Simulation summary

DFT-PBE gives LaScO3 (P3m1, #156) an effective mass of electrons of 1.04 m_e. DFT (LDA) gives LiBeAs (P4/nmm, #129) (uniaxial [100] strain of +1%) a calculated lowest direct band-gap energy E_dir of 1.237 eV.